DFT results

Formula & Space group & System & Functional & Remark & Result \\
\hline
monoclinic ZrO$_{2}$ & P2$_{1}$/c, #14 & $\mathrm{C_{Zr}}$, neutral, C relaxed off the site, like an interstitial beside a vacancy, 1e20 defects/cm³ & HSE06 (partly with r2SCAN force constants) + T-matrix and Boltzmann transport & the same calculation in r2SCAN missed its lab check; the host's anharmonic force constants fit less well than usual & mean phonon-defect scattering rate from the mass change alone (8 THz) 54 ns⁻¹ \\
wurtzite InN & - & $\mathrm{Hf_{In}}$, charge +1, no free-carrier scattering, 1e20 defects/cm³ & r2SCAN + T-matrix and Boltzmann transport & this method missed its lab check on dopants that give free carriers & mean phonon-defect scattering rate from the mass change alone (0.5 THz) 0.0064 ns⁻¹; mean phonon-defect scattering rate from the mass change alone (1 THz) 0.12 ns⁻¹; mean phonon-defect scattering rate from the mass change alone (1.5 THz) 0.79 ns⁻¹; mean phonon-defect scattering rate from the mass change alone (2 THz) 4.4 ns⁻¹; mean phonon-defect scattering rate from the mass change alone (3 THz) 17 ns⁻¹; mean phonon-defect scattering rate from the mass change alone (4 THz) 13 ns⁻¹ \\
rutile SnO$_{2}$ & - & $\mathrm{C_{O}}$, charge -1, 1 unpaired electron, no free-carrier scattering, 1e20 defects/cm³ & HSE06 (partly with r2SCAN force constants) + T-matrix and Boltzmann transport & the same calculation in r2SCAN missed its lab check on dopants that give free carriers; leaves out scattering by the defect's spin or reorientation & mean phonon-defect scattering rate from the mass change alone (1.5 THz) 0.00076 ns⁻¹; mean phonon-defect scattering rate from the mass change alone (2 THz) 0.0022 ns⁻¹; mean phonon-defect scattering rate from the mass change alone (3 THz) 0.0089 ns⁻¹; mean phonon-defect scattering rate from the mass change alone (4 THz) 0.034 ns⁻¹; mean phonon-defect scattering rate from the mass change alone (6 THz) 0.61 ns⁻¹; mean phonon-defect scattering rate from the mass change alone (8 THz) 9.9 ns⁻¹ \\
ZnInGaO$_{4}$ (zinc indium gallium oxide) & R3m, #160 & $\mathrm{Ca_{Zn}}$, ordered model, neutral, 1e20 defects/cm³ & HSE06 (partly with r2SCAN force constants) + T-matrix and Boltzmann transport & the same calculation in r2SCAN missed its lab check; the real, disordered material conducts heat much less well & mean phonon-defect scattering rate from the mass change alone (1.5 THz) 0.070 ns⁻¹ \\